Simulation summary

Within PBE0-D3(BJ)//ωB97X-D3(BJ), the gas-phase ion-pair formation e⁻ + tBuNHNH2 → CH3C(CH2)(CH3)NHNH2⁺ (rearranged) + H⁻ + e⁻ (parent molecule: tert-butylhydrazine) (remark: not checked against measurements) is found to have an E_th (thermochemical, 0 K) of 8.23 eV. Within r2SCAN+rVV10, a surface Mo atom (bonded to O and 10 Mo, and to As of the adsorbate; 1.1 Å below the adsorbate-free surface's top heavy atom) beside intact adsorbed AsH3 on Mo(110) with one threefold-site O atom per two top-layer Mo atoms (2×1 periodicity) (at a coverage of 0.89/nm²) (remark: at best metastable, as a reacted form is lower) is found to have a length of the Mo–O bond of 2.14 Å, a shortest Mo–Mo bond length of 2.60 Å, a largest bonded Mo–Mo distance of 3.24 Å and an interatomic distance of the Mo-As bond (substrate to adsorbate) of 2.64 Å. Within HSE06 (partly with r2SCAN force constants) + T-matrix and Boltzmann transport, an Y_Hf center in monoclinic HfO2 (q = -1, without scattering by free carriers, defect density 1e20 cm^-3, a < b < c setting) (remark: the same calculation in r2SCAN missed its lab check on dopants that give free carriers; the defect's scattering is probably a little low; the host's anharmonic force constants fit less well than usual) is found to have a lattice thermal conductivity along the a axis at 300 K of 12.6 W/m·K, a κ_L along b at 300 K of 13.4 W/m·K and a lattice contribution to the thermal conductivity normal to both the a and b axes at 300 K of 10.7 W/m·K. Within r2SCAN-D4//ωB97X-D3(BJ), the gas-phase dissociative ionization e⁻ + AlH3(NHMe2) → AlH2(NHMe2)⁺ + H + 2 e⁻ (remark: not checked against measurements) is found to have an E_th (thermochemical, 0 K) of 9.03 eV. Within TASK, H_i near the SiO2/4H-SiC interface, polar (0001) and (000-1) faces (0.3 Å into the amorphous SiO2 from interface 2, the C face, (000-1), of 4H-SiC against SiO2, bonded to 1 C + 1 Si at charge +1, bonded to 1 Si at charge -1) (remark: one site in one model; the same calculation in HSE06 missed its lab check) is found to have a +1/0 trap level above the valence band edge of 4H-SiC of 1.36 eV. Mn_1 on Ru(0001) was studied in r2SCAN+rVV10, where its minimum adatom–Ru distance in the ground-state adsorption geometry equals 2.54 Å, its vertical distance above the outermost atom of the clean surface, at the minimum-energy site equals 1.97 Å, its atoms-in-molecules (AIM) charge at the lowest-energy site equals 0.59 e, its absolute Hirshfeld spin moment of the adatom at its most stable site equals 4.42 μB and its energy in the hcp hollow less that in the fcc hollow equals -0.129 eV. An isolated [110] nanowire with a diameter of 1 nm, made of Al (Fm-3m, cubic) (14 atoms per unit cell, T = 300 K, transport along the wire axis) was studied in DFT-r2SCAN (remark: not checked against measurements), where its ballistic conductance G_b equals 16.0 G₀, its ballistic conductance per unit area equals 1.58 ×10¹⁵ S/m², its ballistic conductance per unit area relative to bulk equals 1.15 and its relative conductivity σ/σ_bulk (constant-τ approximation, same τ for both) equals 0.926. Within B3LYP-D4/C-PCM, SiH2(OH)-Si(SiH3)3 dissolved in water (reactant state, dash marks the bond to be attacked) is found to have a Si–Si_LG distance (LG: leaving group) of 2.339 Å.